Computed values

Formula, Symmetry, System, Theory, Remark, Result
HfO2, Pca21, "Al on Hf's site next to a vacancy of O, charge +2, spin 1/2, on the O site with 4 Hf at a mean 2.18 Å, about C1 symmetry, nucleus: Hf with 7 O at 2.05 to 2.28 Å, 3.7 Å from the atom with the most spin", DD-PBE0 on HSE06 geometries, the electron may be partly the host's own; the isotropic part lacks core polarization, isotropic hyperfine coupling constant of ¹⁷⁷Hf -6.54 MHz; ¹⁷⁷Hf anisotropic hyperfine parameter b (A∥ = a + 2b) 0.25 MHz
clean α-Al2O3(0001) slab, -, "O atom (bonded to C, and to Al of the surface; O-C 1.24 Å, O-surface Al 1.95 Å) of intact adsorbed dicobalt hexacarbonyl tert-butylacetylene, adsorbed at an areal density of 0.73/nm²", r2SCAN ΔSCF on r2SCAN+rVV10 geometries, "its lab check passed, but had no case like this; a bond of the surface opens", initial-state contribution to the O 1s core-level shift relative to the substrate peak 2.44 eV
ferroelectric orthorhombic (Pca2_1) ZrO2 with 1.56% uncompensated oxygen vacancies (per O site), -, "epitaxially constrained to the polar phase's -2% biaxially strained (001) plane, in its own most stable orientation, Zr32O63 cell", HSE06 on r2SCAN+rVV10 geometries, not checked against measurements, "E_HOMO − E_HOMO(polar Pca2_1 film), anion-aligned 0.02 eV; ΔE_CBM vs polar Pca21 film (anion alignment) -0.08 eV"
non-crystalline In-Ga oxide of metal composition In:Ga = 1:2, -, "In atom (bonded to 6 O at 2.11 to 2.47 Å), quenched structure 5, no defects", LAK on r2SCAN geometries, "such values missed their lab check, which had only other elements; a learned potential made the glass", ¹¹⁵In NQCC (C_Q) 278 MHz